DFT results

With HSE06, we obtain for CsRbTe2 [Pmc21] a lowest Γ-point phonon frequency excluding acoustic modes (imaginary reported as negative) of 26.54 cm-1.

Calculations on TaWTi2Si4 [Pmm2] with PBEsol yield a lowest Γ-point phonon frequency excluding acoustic modes (imaginary reported as negative) of 76.05 cm-1.